Simulation summary

| Compound | Symmetry | Case | Theory | Remark | Conduction-band effective mass [m0] | lab value |
|---|---|---|---|---|---|---|
| C2H8MgN2O4Te2 | P21/c | at 8 GPa | r²SCAN+D3(BJ) | doubtful | 1.42 | - |
| ScCr2AlO6 | R3, rhombohedral | - | MGGAC | doubtful | 2.10 | - |
| Mg2CdHgTe4 | I-4 | - | PBEsol | - | 0.11 | - |
| Sr6AsP2At3 | C2/m, monoclinic | - | PBEsol | doubtful | 0.42 | - |
| As2Se3 | C2/m, monoclinic | at a pressure of 3 GPa | HSE06+D3 | - | 0.15 | As2Se3 (phase not stated) at ambient pressure: electron mass = 0.36 m_e |
| TiGeO4 | Cmmm, orthorhombic | cell parameters taken from ZrGeO4 | PBEsol | - | 0.40 | - |
| C16H16N2S4 | P-1, triclinic | at a pressure of 4 GPa | HSE06+D3 | - | 1.63 | - |
| Ga4AlAsSb4 | Imm2, orthorhombic | - | r2SCAN | doubtful | 0.15 | - |
| P | R-3m, rhombohedral | - | rVV10 | - | 0.45 | P (black phosphorus, Cmce): electron mass = 0.38 m_e (single crystal, cyclotron mass, field perpendicular to ab plane, 10.4 meV, cyclotron resonance) |
| C6Cl6 | P2_1/c, monoclinic | under biaxial strain of -0.5% in the (100) plane | r²SCAN+D3(BJ) | - | 0.82 | - |
| GdSbO4 | I41/a | - | HSE12 | - | 0.41 | - |
| Be2Zn5S7 | R3m, rhombohedral | - | r2SCAN | - | 0.27 | - |
| Ca2MnS3 | C2/m | - | r2SCAN | - | 0.53 | - |
| La2WO6 | Pmn2_1, orthorhombic | under biaxial strain of -0.75% in the (001) plane | HSE06 | - | 1.39 | - |
| BiCuO2 | R-3m | - | GAM | - | 0.46 | - |
| AlTiTaO6 | P4_2nm, tetragonal | - | PBEsol | - | 1.25 | - |
| Al7PAs2Sb4 | R3m, rhombohedral | at a pressure of 6 GPa | PBEsol | - | 0.33 | - |
| Ra4SrTe5 | R-3m, rhombohedral | cell parameters taken from Ba4SrTe5 | PBEsol | - | 0.35 | - |
| SbOBr | P4/nmm, tetragonal | under biaxial strain of +4.5% in the (001) plane | LDA (VWN) | - | 0.33 | - |
| Sc2Ga4AlInO12 | C2 | -1% uniaxial strain along [100] | PBEsol | - | 0.34 | - |
| AcLaTl2Te3Se | C2/m, monoclinic | - | HSE06 | - | 0.65 | - |
| Li4H16As3PC4O12 | P1 | - | TASK | - | 0.83 | - |
| SrO | P63/mmc | +1% biaxial strain in the (11-20) plane | PBEsol | doubtful | 0.69 | unstrained SrO (Fm-3m): electron mass = 0.77 m_e (polaron, Hall mobility) |
| C16H11ClO | P1, triclinic | +0.75% uniaxial strain parallel to [010] | rVV10 | doubtful | 6.37 | - |
| SnPbMg2Se2Te2 | P3m1, trigonal | under biaxial strain of -3% in the (0001) plane | TASK | - | 0.46 | - |
| NaCaTlSn | F-43m, cubic | - | mBJ | doubtful: the gap is so narrow that the bands may be inverted | 0.13 | - |
| Mg2CdZnS4 | P3m1, trigonal | under biaxial strain of +2.4% in the (0001) plane | r2SCAN | - | 0.24 | - |
| LiH2I | P2_1/m, monoclinic | - | LDA | - | 0.51 | - |
| C4H6S2 | Fdd2, orthorhombic | - | PBEsol+D3(BJ) | doubtful: it relaxed to a cell whose proportions differ from the given one's by over 8% | 1.22 | - |
| Cs2NaYbCl6 | Fm-3m, cubic | under biaxial strain of +1.2% in the (001) plane | TASK | - | 1.62 | - |
| Rb2GeH5F | I4mm | - | LDA | - | 0.51 | - |
| HfZrS4 | P-3m1, trigonal | - | r²SCAN+D3(BJ) | - | 0.79 | - |